First-principles data

## AgAl5Se8 (F-43m)
PBE+D3 results
directionally averaged hole effective mass (harmonic mean): 0.738 m_0

## ZrSn3S8, ultrathin sheet
r2SCAN results
directionally averaged hole effective mass (harmonic mean): 0.393 m_0

## PbHgSSe (R3m)
PBEsol results
directionally averaged hole effective mass (harmonic mean): 0.539 m_0

## LaBiAl2O6 (R32)
r2SCAN results
directionally averaged hole effective mass (harmonic mean): 1.824 m_0

## Cd3S2Se (P3m1), -1% biaxial strain in the (10-10) plane
PBEsol results
directionally averaged hole effective mass (harmonic mean): 0.275 m_0
E_strain: 1.376 meV/atom
average in-plane normal stress (+ tensile, − compressive): -0.773 GPa

## cubic perovskite CsCaF3 (Pm-3m)
PBE results
remark: doubtful
directionally averaged hole effective mass (harmonic mean): 3.725 m_0

## Zn6S3SeTe2 (P3m1), +1.6% biaxial strain parallel to (0001), zero out-of-plane strain
PBE results
directionally averaged hole effective mass (harmonic mean): 0.318 m_0

## yttrium zirconate (Y2Zr2O7) (Fd-3m)
PBEsol results
remark: doubtful
directionally averaged hole effective mass (harmonic mean): 1.211 m_0

## Mo2SeS3, ultrathin sheet, uniaxial Δa/a_0 = +2.4%, with a the shortest lattice vector
PBEsol results
remark: doubtful
directionally averaged hole effective mass (harmonic mean): 3.425 m_0

## B2TaNbO8 (I-4m2), ε_[110] = +1%, uniaxial
PBEsol results
directionally averaged hole effective mass (harmonic mean): 1.772 m_0

## β-potassium carbonate (C2/c)
r2SCAN results
remark: doubtful
directionally averaged hole effective mass (harmonic mean): 4.107 m_0

## In2GaYN4 (Pm), at 1.5 gigapascals
LDA results
directionally averaged hole effective mass (harmonic mean): 1.911 m_0